Simulation summary

formula	case	method	remark	result
α-cristobalite SiO2(101) with 4.9 single silanols per nm²	reaction O-H* + RuCp2 → O-Ru(C5H5)* + CpH (RuCp2 = bis(cyclopentadienyl)ruthenium), 1.63 nm² cell, gas at 10 Pa	transition-state theory on r2SCAN+rVV10	this method missed its lab check on sticking probabilities; the product can fall back, so it assumes a further step that takes 1 s	log10 of the net rate per site in s⁻¹ at 150 °C, for this reaction in the absence of competing ones -18.8; log10 of the net rate per site in s⁻¹ at 250 °C, for this reaction in the absence of competing ones -16.1; log10 of the net rate per site in s⁻¹ at 350 °C, for this reaction in the absence of competing ones -12.7; log10 of the net rate per site in s⁻¹ at 450 °C, for this reaction in the absence of competing ones -10.2
clean TiN(100)	reaction [C2H6N]* + Ru(acac)2(CO)2 → [C2H6N]Ru(acac)2(CO)* + CO (Ru(acac)2(CO)2 = bis(acetylacetonato)dicarbonylruthenium) at a full inhibitor layer of bis(dimethylamino)dimethylsilane (bound by SiMe2(NMe2)2 → SiC4H12N* + C2H6N*; 1.1 per nm²), in-plane cell area 1.78 nm², pressure of the gas 10 Pa	transition-state theory on r2SCAN+rVV10	not checked against measurements; a structure isn't fully relaxed; from a constrained structure, not a true saddle; the true top may be higher; with estimated vibrations	log10 of the net rate per site in s⁻¹ at 150 °C, for this reaction in the absence of competing ones -19.2; log10 of the net rate per site in s⁻¹ at 250 °C, for this reaction in the absence of competing ones -16.5; log10 of the net rate per site in s⁻¹ at 350 °C, for this reaction in the absence of competing ones -14.7